Computed values

ordered Sn0.5Si0.5PbO4 (No. 12) / GGA-PBEsol / volume 12 Å³/atom